Simulation summary

crystal, symmetry, system, functional, relative change in volume ΔV/V0 [%]
Al₂AsSb, No. 115, at p = 3 GPa, GGA-PBEsol, -4.327
alpha-cristobalite SiO₂, -, at p = 6 GPa, GGA-PBEsol, -22.97
wurtzite CdSe, No. 186, at p = 1 GPa, GGA-PBEsol, -1.820
cristobalite-type BAsO₄, -, at p = 2.5 GPa, GGA-PBEsol, -4.492
L1₁-ordered PtCu, -, at p = 3 GPa, r²SCAN, -1.327
Zn₂STe, No. 156, at p = 2 GPa, GGA-PBEsol, -3.059
wurtzite CdS, -, at p = 2 GPa, GGA-PBEsol, -2.971
anti-NiAs-type NbN, -, at p = 12 GPa, GGA-PBEsol, -3.223
rutile MgF2, P42/mnm, at 6 GPa, GGA-PBEsol, -5.133
hcp Tl, -, at p = 2 GPa, r²SCAN, -5.430
AlBPSb, No. 156, at p = 12 GPa, GGA-PBEsol, -10.04
AlB2-type VB₂, -, at p = 15 GPa, GGA-PBEsol, -4.526
rutile-type OsO₂, -, at p = 5 GPa, GGA-PBEsol, -1.586
α-Ga2O3, R-3c, at 3 GPa, GGA-PBEsol, -1.323
alpha-MgH₂, No. 136, at p = 5 GPa, GGA-PBEsol, -8.189
defect chalcopyrite CdGa₂S₄, No. 82, at p = 3 GPa, GGA-PBEsol, -6.135